At the HSE06 ΔSCF on r2SCAN+rVV10 geometries level, a surface Zn atom (bonded to 4 O; 1.9 Å below the adsorbate-free surface's top heavy atom) beside reacted TaCl5 (split into Cl4Ta (on In and O) and Cl (on Ga)) on amorphous InGaZnO4 with a surface OH density of 6.9 nm⁻² (coverage = 0.86/nm2) (remark: its lab check passed, but had no case like this; one small patch, and a learned potential made the glass; the surface is metastable, as it has a lower form; other products may be lower) shows a Zn 2p3/2 relative binding energy (substrate line set to zero) of 0.35 eV. At the PBEsol ΔSCF on r2SCAN+rVV10 geometries level, a surface Zn atom (bonded to 4 O, and to Cl of the adsorbate; 1.2 Å below the adsorbate-free surface's top heavy atom) beside reacted BCl3 (split into BCl (on O) and 2 × Cl (on Zn)) on hydroxyl-covered wurtzite-type ZnO(0001) bearing 5.6 bridge-bonded OH groups per square nanometer (coverage = 0.92/nm2) (remark: its lab check passed, but had no case like this; the slab has an unscreened polarization field; the slab's own field lowers the top's lines by roughly 0.2 eV against the substrate's; other products may be lower) shows a Zn 2p3/2 relative binding energy (substrate line set to zero) of 0.15 eV.